Computed values

r2SCAN+U gives Na$_2$Cu$_2$PoO$_6$ in C2/m, no. 12 a nearest neighbours (Cu–O) of 1.97 Å, a nearest neighbours (Po–O) of 2.03 Å and a nearest neighbours (Na–O) of 2.28 Å. r2SCAN meta-GGA predicts that LaRuSn$_2$ in Cmcm, no. 63 has a nearest neighbours (Ru–Sn) of 2.55 Å and a nearest neighbours (La–Sn) of 3.45 Å. r2SCAN meta-GGA gives Sr$_2$In$_7$Ge in P$\bar{4}$m2, no. 115 a nearest neighbours (In–In) of 2.79 Å, a nearest neighbours (In–Ge) of 2.87 Å and a nearest neighbours (Sr–In) of 3.74 Å. r2SCAN meta-GGA gives Pt$_9$Al$_2$Sn in P4/mmm, no. 123 a nearest neighbours (Pt–Al) of 2.74 Å, a nearest neighbours (Pt–Pt) of 2.74 Å and a nearest neighbours (Pt–Sn) of 2.78 Å. r2SCAN meta-GGA predicts that Mg$_3$Ge$_6$P$_8$ in P4$_3$32, no. 212 has a nearest neighbours (Ge–P) of 2.30 Å and a nearest neighbours (Mg–P) of 2.53 Å. r2SCAN meta-GGA predicts that AgIn$_{12}$Sn$_6$ in R$\bar{3}$, no. 148 has a nearest neighbours (Ag–Sn) of 3.16 Å and a nearest neighbours (In–Sn) of 3.16 Å. r2SCAN meta-GGA predicts that Hf2ZrNb in P4/mmm has a nearest neighbours (Hf–Nb) of 2.92 Å and a nearest neighbours (Hf–Zr) of 3.15 Å. r2SCAN+rVV10 gives C$_{22}$H$_{13}$F in P2$_1$, no. 4 a nearest neighbours (C–H) of 1.08 Å, a nearest neighbours (C–F) of 1.35 Å and a nearest neighbours (C–C) of 1.36 Å.